Task: estimate the r²SCAN+rVV10 result for the etch step CH3F(g) → CH3 (on 1 As) + F (on 1 Ga) (CH3F breaking its C-F bond) on clean In₀.₅Ga₀.₅As(110) surface (1.46 nm² supercell) (remark: the alloy is an ordered stand-in).
Answer: ΔZPE‡ (relative to the adsorbed state) -0.03 eV, zero-point vibrational energy (ZPVE) contribution to the transition state energy relative to isolated reactants -0.01 eV, ZPE(adsorbed reactant state) − ZPE(separated reactants) 0.02 eV and ΔZPE_rxn (separated reactants → product) -0.01 eV

Q: What does r²SCAN ΔSCF give for an O atom (neighbours In at 2.16 Å (which has 5 O), In at 2.21 Å (6 O), In at 2.22 Å (6 O), In at 2.31 Å (5 O)) in In-Ga-O in the amorphous phase (In:Ga at. ratio 2:1) (no defects, quench #3) (remark: not checked against measurements; a learned potential made the glass)?
A: The oxygen 1s core-level binding energy minus its mean value in the film without defects is -0.08 eV.